Ca3CuO2F4 in P4/mmm; r²SCAN; ΔEf: -3.34 eV/atom